Simulation summary

H diffusion along the (11-24)[1-100] symmetric tilt grain boundary in hcp Ru by PBEsol (remark: the same calculation in r2SCAN missed its lab check) => activation energy for migration of interstitial H along [1-100] 0.84 eV, activation energy for migration of interstitial H along [22-4-3] 0.73 eV
H diffusion along the coincidence interface of Mo(110) with two sheets of graphene, matched at 16:22 surface cells, rotated by 6.2°, graphene strained by -0.1% and -2.6% by rev-vdW-DF2 (remark: the same calculation in r2SCAN missed its lab check; an idealized interface) => activation energy for migration of interstitial H along [-111] 0.80 eV, activation energy for migration of interstitial H along [1-12] 0.80 eV
H diffusion along the coincidence interface of Ru(0001) with two sheets of graphene, matched at 13:16 surface cells, rotated by 13.9°, graphene strained by -1% and -1% by rev-vdW-DF2 (remark: the same calculation in r2SCAN missed its lab check; an idealized interface) => activation energy for migration of interstitial H along [2-1-10] 1.01 eV, activation energy for migration of interstitial H along [01-10] 1.01 eV
H diffusion along the coincidence interface of Ru(0001) with N-terminated wurtzite AlN(000-1), matched at 4:3 surface cells, rotated by 30°, AlN strained by 0.5% and 0.5% by RPBE (remark: the same calculation in r2SCAN missed its lab check; an idealized interface) => activation energy for migration of interstitial H along [2-1-10] 0.49 eV, activation energy for migration of interstitial H along [01-10] 0.49 eV
H diffusion along the Σ11 (332)[1-10] symmetric tilt grain boundary in bcc Mo by r2SCAN (remark: this method missed its lab check) => activation energy for migration of interstitial H along [1-10] 0.77 eV, activation energy for migration of interstitial H along [11-3] 0.28 eV
H diffusion in bulk W by PBEsol (remark: the same calculation in r2SCAN missed its lab check) => hopping barrier of interstitial H 0.21 eV